1. β-N4Si3, Si-site Mg (Mg_Si): DD-RSH-CAM emission FWHM at 300 K for electron capture in charge state -1 0.75 eV
2. cubic Dy2O3, O-site N (N_O): DD-RSH-CAM (remark: this method missed its lab check on levels) emission linewidth at 300 K for hole capture by the -1 charge state 0.63 eV
3. anatase O2Ti (space group I41/amd, tetragonal), interstitial P (P_i): DD-RSH-CAM (remark: a lower state may be missing; an unsure finite-size correction; this method missed its lab check on levels) emission linewidth at 300 K for hole capture by the +4 charge state 0.80 eV
4. wurtzite BeO, O-site C (C_O): DD-RSH-CAM emission FWHM at 300 K for electron capture in charge state 0 0.99 eV
5. ZnInGaO4 (space group R3m), W on In's site: hybrid DFT (HSE06) emission linewidth at 300 K for hole capture by the +2 charge state 0.65 eV
6. hafnon (HfO4Si), Hf-site Nb (Nb_Hf): DD-RSH-CAM (remark: this method missed its lab check on levels) emission linewidth at 300 K for hole capture by the 0 charge state 0.74 eV
7. bixbyite In2O3 (space group Ia-3, cubic), interstitial Mo (Mo_i): DD-RSH-CAM (remark: a lower state may be missing; this method missed its lab check on levels) emission FWHM at 300 K for electron capture in charge state +5 0.69 eV
8. 2H-MoS2 (space group P63/mmc, hexagonal), interstitial P (P_i): DD-RSH-CAM (remark: a lower state may be missing; this method missed its lab check on levels) emission FWHM at 300 K for electron capture in charge state 0 0.17 eV
9. monoclinic HfO2 (space group P21/c), Br on O's site, on the 4e site with 3 Hf + 1 O neighbours at a mean 2.19 Å: DD-RSH-CAM (remark: a lower state may be missing; this method missed its lab check on levels) emission linewidth at 300 K for hole capture by the 0 charge state 0.63 eV
10. zinc-blende Ge0.5Si0.5, interstitial N (N_i): hybrid DFT (HSE06) (remark: a lower state may be missing; this method missed its lab check on levels) emission linewidth at 300 K for hole capture by the -1 charge state 0.31 eV
11. InAl7N8 (space group Cm), Mg on In's site, an ordered alloy: hybrid DFT (HSE06) (remark: not checked against measurements) emission FWHM at 300 K for electron capture in charge state 0 0.59 eV
12. C (space group Fd-3m, cubic), substitutional W dopant (W_C): hybrid DFT (HSE06) emission FWHM at 300 K for electron capture in charge state +1 0.32 eV